Simulation summary

Formula; System; Functional; Remark; Activation barrier from the separately adsorbed reactants [eV]
reaction Ru(MeCp)2* + H* → Ru(MeCp)* + MeCpH* on Ru(0001); MeCpH: 1-methylcyclopentadiene; RPBE//rev-vdW-DF2; "the path may rise further; only an estimate, as no saddle converged"; 1.74